Simulation summary

When the rhombohedral CdAl(10-10) surface (R-3m) (5.1 Å thick film) is calculated with GGA-PBEsol, the mean distance to the nearest neighbour is 2.745 Å, the distance between the film's outermost nuclei is 3.134 Å and the shortest distance between two atoms is 2.701 Å.

We ran GGA-PBEsol on the hexagonal TaVN2(11-20) surface (P-6m2) (4.3 Å thick film) and found that its mean distance to the nearest neighbour is 1.993 Å, its distance between the film's outermost nuclei is 2.802 Å and its shortest distance between two atoms is 1.920 Å.

When the (010) surface of monoclinic sodium metathioborate (NaBS2) (P21/c) (8.2 Å thick film) is calculated with GGA-PBEsol, the mean distance to the nearest neighbour is 1.989 Å, the distance between the film's outermost nuclei is 8.724 Å and the shortest distance between two atoms is 1.640 Å.

We ran GGA-PBEsol on the trigonal Ti2ZrCN2(11-20) surface (P3m1) (7.7 Å thick film) and found that its mean distance to the nearest neighbour is 2.055 Å, its distance between the film's outermost nuclei is 6.287 Å and its shortest distance between two atoms is 1.958 Å.

We ran r2SCAN meta-GGA on the rhombohedral InB3P2Sb2(11-20) surface (R3m) (9.3 Å thick film) and found that its mean distance to the nearest neighbour is 2.115 Å, its distance between the film's outermost nuclei is 8.423 Å and its shortest distance between two atoms is 1.866 Å.

When the wolframite-type scandium tantalate(001) surface (P2/c) (7.7 Å thick film) is calculated with GGA-PBEsol, the mean distance to the nearest neighbour is 1.924 Å, the distance between the film's outermost nuclei is 6.754 Å and the shortest distance between two atoms is 1.844 Å.

We ran r2SCAN meta-GGA on the (0001) surface of D019 Ti3Ga (P63/mmc) (11.5 Å film) and found that its mean distance to the nearest neighbour is 2.779 Å, its distance between the film's outermost nuclei is 9.175 Å and its shortest distance between two atoms is 2.766 Å.

When the (0001) surface of hcp Ru (P63/mmc) (17.2 Å film) is calculated with GGA-PBE, the mean distance to the nearest neighbour is 2.629 Å, the distance between the film's outermost nuclei is 14.91 Å and the shortest distance between two atoms is 2.597 Å.

When the (11-20) surface of alpha-CTa2 (P-3m1) (7.7 Å film) is calculated with GGA-PBEsol, the mean distance to the nearest neighbour is 2.120 Å, the distance between the film's outermost nuclei is 6.081 Å and the shortest distance between two atoms is 2.093 Å.

When the alpha-cristobalite silica(001) surface (5.3 Å thick film) is calculated with GGA-PBEsol, the mean distance to the nearest neighbour is 1.582 Å, the distance between the film's outermost nuclei is 4.129 Å and the shortest distance between two atoms is 1.531 Å.

When the pyrite-type nickel disulfide(001) surface (8.3 Å thick film) is calculated with GGA-PBEsol, the mean distance to the nearest neighbour is 2.148 Å, the distance between the film's outermost nuclei is 6.836 Å and the shortest distance between two atoms is 2.082 Å.

When the orthorhombic WMoSi4(110) surface (Imma) (7.8 Å thick film) is calculated with GGA-PBEsol, the mean distance to the nearest neighbour is 2.463 Å, the distance between the film's outermost nuclei is 7.274 Å and the shortest distance between two atoms is 2.358 Å.

When the orthorhombic CoNiSi2(110) surface (Pmm2) (4.3 Å thick film) is calculated with GGA-PBEsol, the mean distance to the nearest neighbour is 2.288 Å, the distance between the film's outermost nuclei is 2.331 Å and the shortest distance between two atoms is 2.245 Å.

We ran GGA-PBE on the trigonal B2PSb(11-20) surface (P3m1) (8.7 Å thick film) and found that its mean distance to the nearest neighbour is 2.005 Å, its distance between the film's outermost nuclei is 7.652 Å and its shortest distance between two atoms is 1.857 Å.

We ran GGA-PBEsol on the AlB2-type hafnium diboride(11-20) surface (P6/mmm) (7.8 Å thick film) and found that its mean distance to the nearest neighbour is 1.996 Å, its distance between the film's outermost nuclei is 6.385 Å and its shortest distance between two atoms is 1.733 Å.

We ran GGA-PBE on the vacancy-ordered double perovskite cesium tin(IV) iodide(111) surface (13.9 Å thick film) and found that its mean distance to the nearest neighbour is 3.178 Å, its distance between the film's outermost nuclei is 10.32 Å and its shortest distance between two atoms is 2.898 Å.

When the (100) surface of CoNiSi (Pmn21) (5.5 Å film) is calculated with GGA-PBE, the mean distance to the nearest neighbour is 2.300 Å, the distance between the film's outermost nuclei is 3.864 Å and the shortest distance between two atoms is 2.258 Å.

When the orthorhombic Nb2AsP(100) surface (Imm2) (8.5 Å thick film) is calculated with GGA-PBE, the mean distance to the nearest neighbour is 2.499 Å, the distance between the film's outermost nuclei is 7.006 Å and the shortest distance between two atoms is 2.365 Å.

When the orthorhombic TiAlAs(010) surface (Fdd2) (4.4 Å thick film) is calculated with GGA-PBE, the mean distance to the nearest neighbour is 2.576 Å, the distance between the film's outermost nuclei is 2.752 Å and the shortest distance between two atoms is 2.532 Å.

We ran GGA-PBE on the (001) surface of V2B3 (Cmcm) (8.9 Å film) and found that its mean distance to the nearest neighbour is 1.926 Å, its distance between the film's outermost nuclei is 7.486 Å and its shortest distance between two atoms is 1.700 Å.

We ran GGA-PBEsol on the orthorhombic Ga3As2Sb(100) surface (Imm2) (8.3 Å thick film) and found that its mean distance to the nearest neighbour is 2.483 Å, its distance between the film's outermost nuclei is 6.973 Å and its shortest distance between two atoms is 2.442 Å.

When the trigonal Cu2GaAlO4(10-10) surface (P-3m1) (12.6 Å thick film) is calculated with GGA-PBEsol, the mean distance to the nearest neighbour is 1.865 Å, the distance between the film's outermost nuclei is 12.02 Å and the shortest distance between two atoms is 1.826 Å.

When the beta1-NiZn(110) surface (5.7 Å thick film) is calculated with GGA-PBEsol, the mean distance to the nearest neighbour is 2.433 Å, the distance between the film's outermost nuclei is 3.928 Å and the shortest distance between two atoms is 2.381 Å.

We ran GGA-PBE on the monoclinic Ba3Cd2As4(010) surface (C2/m) (4.7 Å thick film) and found that its mean distance to the nearest neighbour is 2.801 Å, its distance between the film's outermost nuclei is 2.689 Å and its shortest distance between two atoms is 2.420 Å.